When RuGe (P6/mmm) (at the lattice parameters of FeGe) is calculated with r²SCAN, the mean density of states in a window of roughly ±0.2 eV centred on EF is 0.608 states/eV per atom, the DOS spin polarization near EF is -23.08 %, the Voigt–Reuss–Hill shear modulus is 74.04 GPa, the isotropic Young's modulus in the Voigt–Reuss–Hill (VRH) scheme is 205.3 GPa, the stiffness matrix element C11 is 481.4 GPa and the stiffness matrix element C12 is 378.8 GPa.

We ran LDA on WCl3 (Pm-3m) (remark: doubtful: a missing or small moment may come from starting with too little spin, or none) and found that its mean density of states in a window of roughly ±0.2 eV centred on EF is 0.983 states/eV per atom and its Fermi-surface average of vF is 4.649 10⁵ m/s.